Calculated properties

formula & space group & case & functional & work function φ [eV] \\
\hline
Al2PAs & R-3m & (11-20) surface, 5.4 Å film & SCAN+rVV10 & 4.69 \\
Mg3PtAu2 & P4/mmm & (110) surface, 6.7 Å film & hybrid DFT (HSE06) & 4.07 \\
Sn2Si7C & R3m & (11-20) surface, 5.8 Å film & DFT (PBEsol) & 4.75 \\
Hf2Pt2InSb & I-42d & (110) surface, 8.9 Å film & hybrid DFT (HSE06) & 4.13 \\
Au2Ga5 & - & (001)-oriented film, thickness: approx. 10 Å, indexing: ordered cell, substitution: Ag for outermost Au & DFT (PBEsol) & 4.27 \\
(100)-oriented NbMo2Al8 surface & #12 & 9.1 Å thick & HSE12s & 3.76 \\
(11-20)-oriented HfZrN surface & #156 & 11.3 Å thick & DFT (r2SCAN) & 3.07 \\
(001)-oriented ZrNiSi surface & #139 & 12.9 Å thick & optB86b-vdW & 3.20 \\